{"formula": "4H polytype of SiC containing 10^18.9 Al dopant atoms/cm³ after 2000 °C growth in a 10^−1 bar hydrogen ambient with anion share 0.5 followed by annealing at 1200 °C", "xc": "r²SCAN", "remark": "hydrogen from H2 or its compound with the anion, whichever gives it the lower chemical potential", "log10 of the free hole concentration p in cm⁻³": 18.16, "compensating charge density (log10 of the value in cm⁻³)": 13.83, "log10 dopant solubility [cm^-3]": 20.39, "thermodynamic supersaturation [eV]": -1.25}
{"formula": "niobium-doped WSe2 with a dopant concentration of 10^19.5 cm⁻³, grown at 1100 °C and anion share 0.8", "xc": "r²SCAN", "log10 of the free hole concentration p in cm⁻³": 19.27, "acceptor level above the valence band maximum [eV]": 0.0823, "thermodynamic supersaturation [eV]": -0.872}